First-principles data

Cd4S3SnTe2 (No. 107) by LDA => density of states within about 0.2 eV of the Fermi level 0.186 states/eV per atom
VF2 (P42/mnm) by PBE+U => magnetic moment 1.0 μB/atom